{"formula": "strontium chromium ruthenium oxide Sr₂CrRuO₆", "sg": "#148", "xc": "HSE", "calculated band-gap energy [eV]": 2.17}
{"formula": "Ag₅Ni₂O₁₀Sb₂", "sg": "#12", "xc": "r2SCAN+U", "max. atomic moment [Bohr magnetons]": 1.69, "magnetisation μ_0M [T]": 0.00, "E(lowest non-FM order) − E(FM) [meV per magnetic atom]": -1}
{"formula": "ClCuTe₂", "sg": "#54", "xc": "r2SCAN+rVV10", "net magnetization [Bohr magnetons per atom]": 0.00}
{"formula": "bismuth aluminum oxide BiAlO₃", "sg": "#8", "xc": "an optimally tuned hybrid (PBE-based)", "optimally tuned short-range exact-exchange fraction [%]": 22.4, "Wannier spread Ω of the orbital used for tuning [Å²]": 1.76}
{"formula": "Bi2O3", "sg": "P-421c", "xc": "r²SCAN", "density [g/cc]": 8.90, "energy relative to the most stable decomposition products [meV atom⁻¹]": 8, "cohesion energy [eV atom⁻¹]": 3.89, "experiment": "density = 9.14 g/cm³ (β, tetragonal); Bi2O3 (P21/c): cohesive energy = 3.61 eV per atom (heats of formation)"}
{"formula": "Co2P4O13", "sg": "P21/m", "xc": "r2SCAN+U", "max. atomic moment [Bohr magnetons]": 2.82, "magnetisation μ_0M [T]": 0.00, "E(lowest non-FM order) − E(FM) [meV per magnetic atom]": -11}
{"formula": "Ca2PtSi", "sg": "Cmcm", "xc": "GGA-PBE", "volume [Å³ per atom]": 22.2}
{"formula": "Sn2TeS6", "sg": "C2/m", "case": "no spin", "xc": "GGA-PBE", "density [g/cc]": 3.65, "cohesion energy [eV atom⁻¹]": 3.24}
{"formula": "MnNaO₆Si₂ clinopyroxene", "xc": "r²SCAN", "E_form [eV atom⁻¹]": -2.67}
{"formula": "tellurobismuthite (bismuth(III) telluride)", "xc": "r2SCAN+D4", "calculated smallest valence-to-conduction band separation at the same k-point [eV]": 0.76, "experiment": "smallest direct gap = 0.18 eV"}
{"formula": "CuTaF8", "sg": "C2/m", "case": "no spin", "xc": "r²SCAN", "volume [Å³ per atom]": 12.7}
{"formula": "silver gold phosphide AgAuP₃", "sg": "#12", "xc": "r²SCAN", "volume [Å³ per atom]": 19.5}
{"formula": "Cl₂TeTi", "sg": "#12", "xc": "r2SCAN+U+rVV10", "net magnetization [Bohr magnetons per atom]": 0.00}
{"formula": "silver mercury indium iodide AgHgInI₆", "sg": "#5", "xc": "GGA-PBE", "density [g/cc]": 2.52, "energy relative to the most stable decomposition products [meV atom⁻¹]": 24, "cohesion energy [eV atom⁻¹]": 1.82}
{"formula": "cerium nickel lead antimonide Ce₄NiPbSb₃", "sg": "#71", "xc": "r²SCAN", "E_form [eV atom⁻¹]": -1.05}
{"formula": "1T-CCl₂Sc₂", "xc": "r2SCAN+rVV10", "density [g/cc]": 3.18, "cohesion energy [eV atom⁻¹]": 5.63}
{"formula": "LaZnAs", "sg": "P63/mmc", "xc": "GGA-PBE", "net magnetization [Bohr magnetons per atom]": 0.00}
{"formula": "cesium calcium titanium selenide Cs₂CaTiSe₄", "sg": "#70", "xc": "GGA-PBE", "volume [Å³ per atom]": 41.2}
{"formula": "KCrSe2", "sg": "Fd-3m", "xc": "GGA-PBE", "E_form [eV atom⁻¹]": -0.75}
{"formula": "iron gallium sulfide Fe₃GaS₆", "sg": "#1", "xc": "HSE", "calculated smallest valence-to-conduction band separation at the same k-point [eV]": 2.09}
{"formula": "lanthanum gold arsenide LaAuAs₂", "sg": "#11", "xc": "r²SCAN", "density [g/cc]": 8.82, "energy relative to the most stable decomposition products [meV atom⁻¹]": 4, "cohesion energy [eV atom⁻¹]": 4.21, "total density of states (TDOS) at E_F [per eV per atom]": 0.10}
{"formula": "copper gold oxide Cu₃Au₂O₆", "sg": "#5", "xc": "r²SCAN", "max. AM spin splitting [eV]": 0.27, "avg. altermagnetic splitting ΔE_avg [eV]": 0.055, "energy gain of the most stable altermagnetic configuration over the lowest non-altermagnetic one [meV per magnetic atom]": 9.5}
{"formula": "YCo2Ge2", "sg": "I4/mmm", "xc": "r²SCAN", "elastic shear modulus [GPa]": 84, "elastic modulus (E) [GPa]": 210}
{"formula": "Sb₂O₃ (diantimony trioxide)", "sg": "#110", "xc": "r2SCAN+rVV10", "E_form [eV atom⁻¹]": -1.33, "experiment": "Sb2O3 (cubic, Fd-3m): formation enthalpy = -686.2 kJ/mol (298 K)"}
{"formula": "dolomite-type BaTi(BO3)2", "sg": "R-3", "xc": "r²SCAN", "B_0 [GPa]": 106}
{"formula": "aluminum molybdenum oxide AlMoO₃", "sg": "#148", "xc": "r2SCAN+U+rVV10", "net magnetization [Bohr magnetons per atom]": 0.00}
{"formula": "chromium rhenium osmium boride Cr₂ReOsB₂", "sg": "#42", "xc": "r²SCAN", "max. atomic moment [Bohr magnetons]": 2.07, "magnetisation μ_0M [T]": 0.00, "unsigned degree of spin polarisation at E_F [%]": 0.0, "E(lowest non-FM order) − E(FM) [meV per magnetic atom]": -169}
{"formula": "intermetallic Co₇Pt", "sg": "#123", "xc": "r²SCAN", "net magnetization [Bohr magnetons per atom]": 1.72}
{"formula": "Cs2LaTe2Cl", "sg": "P-3m1", "xc": "r2SCAN+rVV10", "density [g/cc]": 4.55, "energy relative to the most stable decomposition products [meV atom⁻¹]": 15, "cohesion energy [eV atom⁻¹]": 3.96}
{"formula": "sodium silver fluoride NaAgF₂", "sg": "#227", "xc": "r²SCAN", "net magnetization [Bohr magnetons per atom]": 0.00}
{"formula": "sodium vanadium molybdenum oxide NaVMo₂O₈", "sg": "#3", "xc": "r2SCAN+U", "E_form [eV atom⁻¹]": -2.11}
{"formula": "strontium titanium tantalum oxide Sr₂TiTaO₆", "sg": "#2", "xc": "r2SCAN+U", "net magnetization [Bohr magnetons per atom]": 0.00}